DFT results

Calculations on tetragonal Ga1 Li1 S2 (I-42d, no. 122) with HSEsol yield a calculated E$_g$ of 4.26 eV. As measured, Ga1 Li1 S2 (Pna21) has a band gap of 4.15 eV. With r2SCAN meta-GGA, we obtain for monoclinic Co1 S4 Sb1 (C2/m, no. 12) (lattice parameters set to CoAsS$_4$ values) a calculated E$_g$ of 0.78 eV. With r²SCAN+D3(BJ), we obtain for triclinic Cd1 Hg5 S2 Se4 (P1, no. 1) ((001) biaxial strain, ε = -1%) a calculated E$_g$ of 0.00 eV. With HSE06 hybrid DFT, we obtain for orthorhombic Br3 Cs4 I1 (Cmmm, no. 65) (lattice parameters set to Fr$_4$Br$_3$I values) a calculated E$_g$ of 4.87 eV. With WC, we obtain for YIrRh2C (P4/mmm) a calculated E$_g$ of 0.00 eV. Calculations on CsAuF6 (R-3) with vdW-DF-C09 yield a calculated E$_g$ of 1.86 eV. Calculations on monoclinic C1 O1 Y1 (C2/m, no. 12) (lattice parameters set to LaCO values) with HSE06 hybrid DFT yield a calculated E$_g$ of 4.83 eV. With GW (G₀W₀@HSE06), we obtain for triclinic Sb2 Se5 Sn1 (P1, no. 1) (-2.4% biaxial strain parallel to (001), zero out-of-plane strain) a calculated E$_g$ of 2.36 eV.